Simulation summary

With LAK on r2SCAN geometries, we obtain for an O atom (bonded to 2 Ga and 1 Zn at 1.86 to 2.03 Å) in low-density a-InGaZnO4 model with ρ = 4.75 g·cm⁻³ (quenched, defect-free, sample ID 3) (remark: such values missed their lab check; a learned potential made the glass) a C_Q (e²qQ/h) of ¹⁷O of 5.38 MHz.